| crystal | symmetry | case | lab value | method | remark | result |
|---|---|---|---|---|---|---|
| cobalt distannide (101) | #140 | slab thickness = 8.2 Å | - | PET-OMat-S (machine-learned potential) | - | E_surf 0.71 J m⁻² |
| bismuth tantalum selenide (BiTaSe₄) | #10 | 2D slab, 2L | - | LDA | - | calculated electronic band gap 0.00 eV |
| ordered W₀.₇₅Mo₀.₂₅Si₂ (010) | #65 | slab thickness = 3.9 Å | - | r²SCAN | - | electronic density of states near the Fermi level (within about 0.2 eV) 0.977 states/eV per atom |
| hexagonal Na3Sb | P63/mmc | (0001) surface, 19.1 Å film | Na3Sb (P63/mmc): electron affinity = 2.1 eV | PBE+D3 | - | E_vac − E_CBM 1.73 eV |
| CaB2H8 | P42/m | Zn substituting for B, 25% Zn | - | WC | doubtful | total magnetization of the cell 0.197 μ_B; largest atomic spin magnetic moment 0.005 μ_B |
| strontium palladium germanide (SrPd₂Ge₂) | #139 | - | - | GGA-PBEsol | - | electronic density of states near the Fermi level (within about 0.4 eV) 0.543 states/eV per atom |
| ordered RuP₀.₅As₀.₅ | #26 | - | - | GGA-PBE | - | electronic density of states near the Fermi level (within about 0.2 eV) 0.543 states/eV per atom; G_Hill 76.13 GPa; aggregate Young's modulus Y (VRH) 198.1 GPa |
| Al3In2GaN6 | P1 | - | - | GGA-PBE | - | K0 165 GPa |